Computed values

formula  case  method  remark  O K-edge XANES onset energy at σ = 0.25 Mb [eV]  centre of gravity of the oxygen K-edge X-ray absorption spectrum over 528–548 eV [eV]  photon energy of the 1st of 2 absorption maxima at the oxygen K edge [eV]  position of the 2nd of 2 oxygen K-edge absorption peaks [eV]
amorphous In-Ga-Zn oxide (In:Ga:Zn = 1:4:1)  O atom (of a hydroxyl; neighbours Ga at 1.87 Å (which has 4 O), In at 2.24 Å (6 O), Zn at 2.49 Å (4 O); H at 0.973 Å; 0.97 Å from the defect) at interstitial H (charge +1; as a hydroxyl; nearest metals Ga at 2.3 Å, Ga at 2.6 Å, In at 2.7 Å, Zn at 3.0 Å and Ga at 3.2 Å), 1 eV broadening, energy scale calibrated to ZnO's measured peak  LAK with a full core hole on r2SCAN geometries  such values missed their lab check; a learned potential made the glass  534.21  539.43  535.9  538.4